Sn2TaSe4Te2 (space group C2/m) was studied in MS-B86bl, where its computed E_gap equals 0.00 eV.
Within r²SCAN+rVV10, Fe1 Ru1 Si1 Zr1 (space group #44) is found to have a computed E_gap of 0.63 eV.
As2 K1 Ta1 (space group #122) ((001) biaxial strain, ε = +1.6%) was studied in mTASK, where its computed E_gap equals 1.00 eV.
Ag3 Nb1 Se2 Te2 (space group #35) was studied in vdW-DF3-opt1, where its computed E_gap equals 1.03 eV.
O5 Pb1 Ti2 (space group #59) was studied in HSE06, where its computed E_gap equals 3.71 eV.
Within DD-RSH-CAM, W2S3Se (space group Pm) is found to have a computed E_gap of 1.65 eV.
AlB3P2As2 (space group Cmm2) was studied in HSE06, where its computed E_gap equals 1.19 eV.
Pb2 S1 Se2 Zn1 (space group #156) was studied in LDA, where its computed E_gap equals 0.55 eV.
Within HISS, Au1 La1 S2 (space group #51) is found to have a computed E_gap of 0.94 eV.
PbSnTe2 (space group R3m) was studied in TASK, where its computed E_gap equals 0.92 eV.
Within HSE06, t-hafnium(IV) oxide (uniaxial [110] strain of +2%, laterally clamped) is found to have a computed E_gap of 6.16 eV. In experiments on HfO2 (phase not stated), the band gap is 6.0 eV (gate oxide).
Within DD-PBE0, ordered Mg0.25Hg0.75S0.75Te0.25 (space group #31) is found to have a computed E_gap of 1.05 eV.
Within LDA, Ir1 Rb1 S2 (space group #166) is found to have a computed E_gap of 1.08 eV.
Cu2 Ni1 Si1 (space group #119) was studied in vdW-DF-cx, where its computed E_gap equals 0.00 eV.
TaRuCu2 (space group I4/mmm) was studied in PBEsol, where its computed E_gap equals 0.00 eV.
fluorite calcium difluoride (starting from the CaF2 prototype) was studied in PBEsol, where its computed E_gap equals 7.24 eV. When it is measured, the band gap is 12.5 eV.
C3 Hf2 Mo1 (space group #156) was studied in HSE06, where its computed E_gap equals 0.00 eV.
Ga2 Ge1 Se1 (space group #122) (in the Ga2GeS lattice) was studied in r2SCAN, where its computed E_gap equals 1.30 eV.
Ag2 F6 Te1 (space group #148) was studied in HSE12, where its computed E_gap equals 4.43 eV.
Within LDA, rhenium diboride (space group #166) ((10-10) biaxial strain, ε = -1.6%) is found to have a computed E_gap of 0.00 eV.
hexagonal trisodium phosphide (space group #194) was studied in HSE06@PBE, where its computed E_gap equals 1.11 eV.
palmierite-type Ba3Nb2O8 (space group R-3m) (-3% biaxial strain in the (10-10) plane, other dimensions held) was studied in MS1, where its computed E_gap equals 5.22 eV.
ordered Hf0.5Zr0.5AgCuAl (space group #115) (in the HfZrPd2Cu2Al2 lattice) was studied in HSE12s, where its computed E_gap equals 0.00 eV.
Cl3 Cs2 Tl1 (space group #71) ((001) biaxial strain, ε = -1.5%) was studied in SCAN0, where its computed E_gap equals 5.95 eV.